According to r2SCAN meta-GGA, the (100) Cs2PbCdO4 surface (I-4, tetragonal) has an E_vac − E_VBM of 5.5 eV. According to HSE06 hybrid DFT, BaMoO3F2 (P-1, triclinic) has a V/N of 16 Å^3/atom. According to r2SCAN+rVV10, CuTiTeO5 (P-1) has a mass per unit volume of 5.52 g/cm^3, an energy relative to competing phases of 81 meV per atom and a cohesive energy E_c of 5.04 eV per atom. At the r2SCAN meta-GGA level, InNbWN4 (P3m1, trigonal) shows a net spin moment of 0.0 μB per atom. According to r2SCAN meta-GGA, Li4NbO5 (P1, triclinic) has a K_0 of 86 GPa. According to HSE06 hybrid DFT, CoPtGa2O6 (Ibca, orthorhombic) has a net spin moment of 0.0 μB per atom. At the HSE06 with spin-orbit coupling level, Hg3SeS2 (Cc, monoclinic) shows a Weyl node separation (nodes closest to E_F, HSE06) of 0.00 Å⁻¹ and a log10 of the conduction electron concentration in cm⁻³ at 300 K (HSE06) of 16.8. At the r2SCAN+rVV10 level, LiMgPdSn-type FeCoRuSi shows a V/N of 12 Å^3/atom. According to r2SCAN+U, FeMoO3 (R-3, rhombohedral) has a K_0 of 209 GPa. At the PBEsol+DMFT at 600 K with a fixed double counting, paramagnetic level, TiNb3Fe4Al16 (P4/mmm) (double counting: fixed, bands: pbesol, kelvin: 600) shows a charge gap of the paramagnetic DMFT solution of 0.0 eV, a DMFT mass enhancement of 3.91, a DMFT-calculated electronic heat capacity coefficient per f.u. of 215.1 mJ/(mol K²), a max. long-lived local moment m_z (DMFT, PM phase) of 1.52 Bohr magnetons and a maximum instantaneous local moment along a single axis (DMFT) of 2.12 Bohr magnetons. At the r2SCAN+rVV10 level, the (310) TlAgMoS4 surface (I-4, tetragonal) (remark: perhaps lowered by a distortion) shows a surface energy σ of 0.3 J m-2. According to r2SCAN+rVV10, MnZn2Ga2P4 (I-42m, tetragonal) has a mass per unit volume of 4.40 g/cm^3, an energy relative to competing phases of 91 meV per atom and a cohesive energy E_c of 3.35 eV per atom. At the r2SCAN+rVV10 level, LaRhCuZn (P2/m, monoclinic) shows an E_form of -0.4 eV per atom. At the r2SCAN+rVV10 level, Ni3InP5 (P4/mbm, tetragonal) shows a mass per unit volume of 5.18 g/cm^3, an energy relative to competing phases of 319 meV per atom, a cohesive energy E_c of 4.03 eV per atom and a DOS at the Fermi level of 0.21 per eV per atom. According to r2SCAN+rVV10, SiCO4 (I-4m2, tetragonal) has a net spin moment of 0.0 μB per atom. At the r2SCAN+rVV10 level, Pd4Hg3Te2 (P-4m2, tetragonal) shows a calculated E_g of 0.0 eV. According to r2SCAN+rVV10, VSb3S6 (P21/m) has a V/N of 24 Å^3/atom. According to r2SCAN meta-GGA, W4Ge3 (C2/m, monoclinic) has a calculated E_g of 0.0 eV. At the r2SCAN meta-GGA level, the (100) CrV2O7 surface (C2/c, monoclinic) shows a surface energy σ of 0.6 J m-2. According to r2SCAN+U, CoFeVO5 (Cmc2_1, orthorhombic) has a largest atom-resolved magnetic moment of 3.93 Bohr magnetons, a μ_0M of 0.00 T and a FM stabilisation energy against the most favourable competing order of -65 meV per magnetic atom. At the r2SCAN+rVV10 level, CoSO3·5H2O (P1, triclinic) shows an E_form of -1.1 eV per atom. According to r2SCAN meta-GGA, VWCr2 (P-3m1, trigonal) has an E_form of 0.0 eV per atom. At the r2SCAN meta-GGA level, Fe4Rh3Pd (Im-3m, cubic) shows a mass per unit volume of 9.76 g/cm^3, an energy relative to competing phases of 43 meV per atom, a cohesive energy E_c of 5.06 eV per atom and a DOS at the Fermi level of 0.83 per eV per atom. According to DFT (PBEsol), Mn2MoSi (Fm-3m, cubic) has a modulus of rigidity (G) of 127 GPa and a Young's modulus of elasticity of 332 GPa. According to r2SCAN+DMFT at 600 K with a fixed double counting, Ba2Fe3IrAs4 (P4/nmm) has a DMFT magnetic-ion character of the band-edge states (lesser of the two edge values, 0 if there is no gap or a broad band defines it) of 0.00 %. According to r2SCAN+rVV10, AgCu2Se2 (Pmma, orthorhombic) has a V/N of 19 Å^3/atom. At the HSE06 hybrid DFT level, ordered MoTe1.5Se0.5 (P3m1, trigonal) shows a calculated E_g (direct) of 1.13 eV and a bandgap calculated with spin–orbit coupling (SOC) of 0.94 eV. According to r2SCAN meta-GGA, Pd3AgGe (P2_1/c, monoclinic) has an E_form of -0.3 eV per atom. According to r2SCAN meta-GGA, GaTi3N4 (P3m1, trigonal) (without spin polarization) has a V/N of 10 Å^3/atom. According to r2SCAN+rVV10, ScVWO7 (P1, triclinic) has a net spin moment of 0.0 μB per atom. At the r2SCAN meta-GGA level, Be4Al4C5 (P-3m1) shows a K_0 of 181 GPa. At the r2SCAN meta-GGA level, Sc2MgFeRh2 (P-3m1) shows a mass per unit volume of 6.45 g/cm^3, an energy relative to competing phases of 178 meV per atom, a cohesive energy E_c of 4.76 eV per atom and a DOS at the Fermi level of 0.60 per eV per atom.